| compound | space group | case | functional | remark | phonon MFP at 50% thermal conductivity accumulation [nm] |
|---|---|---|---|---|---|
| indium gallium zinc oxide | R3m | Hf substitutional on Ga, ordered host, 1×10²⁰ defects per cm³ in charge state +1, at 300 K, within the RTA, excluding free-carrier scattering | HSE06 (partly with r²SCAN force constants) + T-matrix and Boltzmann transport | the same calculation in r2SCAN missed its lab check on dopants that give free carriers; the defect's scattering is probably a little low; the real, disordered material conducts heat much less well | 180 |